Calculated properties

PBEsol run on Pb3Zr2O7 (I4/mmm) finished: calculated density = 8.481 g cm⁻³, ⟨d_NN⟩ = 2.189 Å, length of lattice vector a = 4.140 Å, c-axis lattice parameter = 20.93 Å, d_avg (Pb site to first-shell neighbours) = 2.855 Å
PBEsol run on WZ indium(III) arsenide finished: calculated density = 5.580 g cm⁻³, ⟨d_NN⟩ = 2.635 Å, length of lattice vector a = 4.297 Å, c-axis lattice parameter = 7.062 Å, ⟨d⟩ from the As site to its 4 NNs = 2.637 Å; vs experiment: a = 4.274 Å (wurtzite); InAs (cubic, F-43m): density 5.67 g/cm³ (298 K)
r2SCAN run on SnIn3Au2 (R-3m), R-3m order with 50% unlike pairs finished: calculated density = 9.871 g cm⁻³, ⟨d_NN⟩ = 2.846 Å, length of lattice vector a = 4.670 Å, c-axis lattice parameter = 45.80 Å
PBE run on CoVSi (F-43m), +1% uniaxial strain along [001] finished: calculated density = 5.741 g cm⁻³, ⟨d_NN⟩ = 2.349 Å, shortest Co–neighbor distance in the first coordination shell = 2.349 Å, longest Co–neighbour distance in the first coordination sphere = 2.349 Å, average lateral strain = -0.285 %
PBEsol run on In4B2P3Sb3 (P3m1) finished: calculated density = 5.370 g cm⁻³, ⟨d_NN⟩ = 2.390 Å, length of lattice vector a = 4.056 Å, c-axis lattice parameter = 20.38 Å, ⟨d⟩ from the B site to its 4 NNs = 2.359 Å
PBEsol run on TiTaC2 (P4/mmm) finished: calculated density = 10.01 g cm⁻³, ⟨d_NN⟩ = 2.183 Å, length of lattice vector a = 3.099 Å, c-axis lattice parameter = 4.366 Å, ⟨d⟩ from the Ta site to its 6 NNs = 2.188 Å
PBEsol run on VTa3S10 (Pm), at 5 GPa finished: calculated density = 5.100 g cm⁻³, ⟨d_NN⟩ = 2.220 Å, d_avg (S site to first-shell neighbours) = 2.338 Å
PBEsol run on Pt2Rh (P-3m1) finished: calculated density = 18.79 g cm⁻³, ⟨d_NN⟩ = 2.708 Å, length of lattice vector a = 2.741 Å, c-axis lattice parameter = 6.696 Å, ⟨d⟩ from the Pt site to its 12 NNs = 2.746 Å
PBE run on TaSbO5 (Cmmm) finished: calculated density = 4.777 g cm⁻³, ⟨d_NN⟩ = 1.919 Å, length of lattice vector a = 7.534 Å, lattice constant b = 9.385 Å, c-axis lattice parameter = 7.525 Å, ⟨d⟩ from the Sb site to its 5 NNs = 1.931 Å
PBE run on ZrNbSi2O8 (I-4m2) finished: calculated density = 4.622 g cm⁻³, ⟨d_NN⟩ = 1.724 Å, length of lattice vector a = 6.661 Å, c-axis lattice parameter = 5.964 Å, ⟨d⟩ from the Nb site to its 8 NNs = 2.182 Å
PBE run on NiAuSi2 (Pmn21) finished: calculated density = 8.569 g cm⁻³, ⟨d_NN⟩ = 2.348 Å, length of lattice vector a = 3.542 Å, lattice constant b = 5.874 Å, c-axis lattice parameter = 5.808 Å, ⟨d⟩ from the Ni site to its 10 NNs = 2.701 Å
LDA run on TiCoSi4 (Amm2) finished: calculated density = 4.848 g cm⁻³, ⟨d_NN⟩ = 2.410 Å, length of lattice vector a = 3.569 Å, lattice constant b = 3.439 Å, c-axis lattice parameter = 12.23 Å, ⟨d⟩ from the Co site to its 10 NNs = 2.483 Å
PBE run on RuSi (P63/mmc) finished: calculated density = 7.476 g cm⁻³, ⟨d_NN⟩ = 2.434 Å, length of lattice vector a = 3.332 Å, c-axis lattice parameter = 5.969 Å, minimum pair distance r_min around Ru sites = 2.434 Å; vs experiment: RuSi (cubic, T^4, P213): density 8.3 g/cm³
PBEsol run on Ga3Hg (P6_3/mmc) finished: calculated density = 8.740 g cm⁻³, ⟨d_NN⟩ = 2.971 Å, length of lattice vector a = 6.095 Å, c-axis lattice parameter = 4.840 Å, ⟨d⟩ from the Hg site to its 12 NNs = 3.036 Å
PBE run on MoSiC2 (Amm2), Pm order with 67% unlike pairs finished: calculated density = 5.180 g cm⁻³, ⟨d_NN⟩ = 1.948 Å
PBEsol run on As3Al2N2P3 (R3m), at 2.5 GPa finished: calculated density = 3.736 g cm⁻³, ⟨d_NN⟩ = 2.129 Å, ⟨d⟩ from the As site to its 4 NNs = 2.487 Å